Computed values

formula	symmetry	system	theory	remark	result
diamond cubic Si	-	In-Ga pair (InSi–GaSi), net magnetization 1 μB (q = -1), 0 μB (q = -2)	DD-r2SCAN	the pair isn't bound at some charges; such barriers missed their lab check, and real ones can be far lower	classical e⁻ capture barrier (CCD curve crossing, q$_{initial}$ = -1) 0.02 eV; electron capture barrier from Marcus theory (initial charge state -1) 0.02 eV; Marcus hole-capture barrier, q = -2 1.22 eV
Si0.5Ge0.5(100)-(2×1), with one F on each dimer atom	-	etch step H(g) → H (on the site's neighbour Ge), with the surface's Ge-Ge parted (the first reaction of H• near the Si-Ge back bond of (*Ge)(*GeF)(*Si)SiF), near the site: one Ge that starts bonded to Si at 2.39, Ge at 2.44, Ge at 2.44 and Ge at 2.45 Å, 1.22 nm² cell	RPBE//r2SCAN+rVV10	not checked against measurements; one random arrangement of the alloy	reaction energy from separated reactants to product -1.00 eV
MoSi$_{2}$	#139	S interstitial (S$_{\mathrm{i}}$), energetically preferred site, S surrounded by 3 Si and 3 Mo, off-site Si host atoms, with respect to the isolated S$_{2}$ molecule	r2SCAN+rVV10 on rescaled r2SCAN geometries	not checked against measurements	solution energy without ZPE correction 5.73 eV; solution energy including r2SCAN zero-point energy 5.79 eV
4H-SiC	-	substitutional Au on the Si site (AuSi), 4H polytype, charge -1, spin 1, on the hexagonal site of Si, about Cs symmetry, nucleus: Au with 4 C at 2.13 to 2.14 Å, part of the defect and with the most spin	PBEsol on HSE06 geometries	transition-metal guests' couplings missed their lab check; the ground state is unsure; the orbital term is left out, and may be large	¹⁹⁷Au Fermi contact term a$_{iso}$ -30.5 MHz; b(¹⁹⁷Au) (A$_{∥}$ = A$_{iso}$ + 2b) -10.2 MHz
O-back-bonded Si dangling bond (two Si neighbours plus one O) near SiO$_{2}$ on Si(001), model 3	-	0.7 Å into the Si from interface 2, total charge 0, reaction: Si-H + HF → Si-F + H2	RPBE	one path at one site in one model; an end point may not be fully relaxed; not checked against measurements	forward barrier height 1.19 eV
α-quartz SiO2	P3221	B on Si's site next to Ge on Si's site, net spin 2 μB at charge +1 and 1 μB at charge 0, in a metastable form at charge 0	DD-r2SCAN	such values missed their lab check	reorganisation energy λ for q = +1, starting at the q = 0 equilibrium geometry 1.57 eV; reorganisation energy λ for q = 0, starting at the q = +1 equilibrium geometry 2.29 eV
isolated slab of 6 cation layers cleaved from bulk rutile TiO$_{2}$ (P42/mnm) along the (110) plane	-	1 Sr_Ti and 1 V_O in a bare 2×1 cell of 38 Å², dopants in the first subsurface cation layer	PBEsol on r2SCAN+rVV10 geometries	not checked against measurements	solution energy (taking up rock-salt SrO and giving off rutile TiO2) 0.536 eV per Sr; doping-induced shift of the dopant-side vacuum level relative to the far-side vacuum level 0.32 eV
AlH3(N(CH3)3) adsorbed on Al/Sc-terminated Al3Sc(111) precovered with 2.5 Me-amd per nm²	-	2.03 nm² cell, Me-amd: N,N'-dimethylacetamidinate	rev-vdW-DF2	the layer rearranges into a higher form than its reference, and a lower one may exist; it may split as it lands	q$_{ads}$ (Bader) -0.39 e; Δφ on adsorption -0.19 eV; largest harmonic frequency of the adsorbed species 3043 cm-1
monoclinic HfO$_{2}$	#14	O-Ti pair (O$_{\mathrm{i}}$–Ti$_{\mathrm{Hf}}$), charge state +1, total spin 1/2, approximate point group C1	PBEsol on HSE06 geometries	-	combined contribution of all hafnium atoms to the net spin magnetisation -0.01 electrons; combined contribution of all oxygen atoms to the net spin magnetisation 1.01 electrons; combined contribution of all titanium atoms to the net spin magnetisation -0.01 electrons
gas-phase ligand exchange Mo((CH3)3CN)2Cl2 + SiH3N(CH3)2 → Mo((CH3)3CN)2(N(CH3)2)Cl + SiH3Cl	-	-	transition-state theory with Eckart tunneling on PW6B95-D3(BJ)//ωB97X-D3(BJ)	not checked against measurements	log10(k$_{∞}$/cm³ molecule⁻¹ s⁻¹) at 100 °C -18.1; log10(k$_{∞}$/cm³ molecule⁻¹ s⁻¹) at 200 °C -17.7; log10(k$_{∞}$/cm³ molecule⁻¹ s⁻¹) at 300 °C -17.5; log10(k$_{∞}$/cm³ molecule⁻¹ s⁻¹) at 400 °C -17.3
a-InZnO (In:Zn = 1:1)	-	Zn atom (bonded to 3 O; to 4 O without the defect; 2.32 Å from the defect) at an O vacancy (charge 0; the missing O was bonded to 1 In and 2 Zn; nearest metals Zn at 1.7 Å, In at 1.8 Å, Zn at 2.3 Å, Zn at 3.4 Å and Zn at 3.5 Å)	LAK on r2SCAN geometries	such values missed their lab check; a learned potential made the glass; the structure isn't a minimum in HSE06	⁶⁷Zn C_Q 46.0 MHz
amorphous In-Ga-Zn oxide (In:Ga:Zn = 1:1:2)	-	Zn atom (neighbours O at 1.90, 1.92 and 2.05 Å; nearest metal Zn at 2.88 Å; 2.09 Å from the defect) at an O vacancy with one H 4.0 Å away (charge 0; as H on metal; the missing O was bonded to 2 In and 2 Zn; the metals nearest to the vacant site are Ga at 1.8 Å, In at 2.0 Å, Zn at 2.1 Å, Zn at 2.8 Å and Zn at 3.3 Å)	LAK on r2SCAN geometries	a learned potential made the glass; this form is never the stable one in HSE06	integrated s spin density within the atom's PAW sphere 0.005 electrons; p-orbital spin population in the atom's PAW sphere 0.021 electrons; l = 2 spin population in the atom's PAW augmentation sphere 0.019 electrons
shorted metal-ferroelectric-metal structure of Pca2_1 Hf$_{0.5}$Zr$_{0.5}$O$_{2}$(001) with Ti-terminated TiN(111) as top and bottom electrodes	-	8 cation planes thick, ordered alloy, rock-salt TiN strained to fit the film, abrupt single-domain model, polarization counted from cubic fluorite, with Sc in place of all the outermost cations and 1/2 O removed for each outermost cation at its top interface	r2SCAN+rVV10	not checked against measurements; electrons in the film probably pin an interface's barrier; such voltages were far off in lab checks, mostly with the wrong sign	(φ$_{n}$^top − φ$_{n}$^bottom)/e at zero displacement field 0.72 V
A-La$_{2}$O$_{3}$	-	substitutional Co on the La site (CoLa), net magnetization 2 μB (q = -2), 1 μB (q = -3)	DD-r2SCAN	it has rearranged away from the named sites	configuration-coordinate difference ΔQ between the q = -2 and q = -3 equilibrium geometries 3.20 amu^½ Å; largest shift in atomic position between the relaxed -2 and -3 charge states 0.25 Å
a-InZnO (In:Zn = 1:2)	-	Zn atom (bonded to 5 O; to 4 O without the defect; 2.49 Å from the defect) at interstitial H (charge -1; as a hydroxyl; nearest metals Zn at 2.4 Å, Zn at 2.5 Å, Zn at 2.5 Å, Zn at 2.5 Å and In at 3.1 Å)	r2SCAN	such values missed their lab check; a learned potential made the glass; it may ionize in a larger cell; metals trap two of the electrons, and in HSE06 such forms are almost never as stable as charge +1; includes a lasting rearrangement of the glass	⁶⁷Zn C_Q -18.0 MHz; η (EFG) 0.15
gaseous P(NMe2)3	-	name: tris(dimethylamino)phosphine	binary-encounter-Bethe (BEB) theory on G0W0 levels//ωB97X-D3(BJ)	not checked against measurements	Maxwellian electron-impact ionization rate coefficient at T$_{e}$ = 2 eV 1.3e-15 m³/s; Maxwellian electron-impact ionization rate coefficient at T$_{e}$ = 3 eV 7.9e-15 m³/s; Maxwellian electron-impact ionization rate coefficient at T$_{e}$ = 5 eV 4.5e-14 m³/s; Maxwellian electron-impact ionization rate coefficient at T$_{e}$ = 10 eV 2.2e-13 m³/s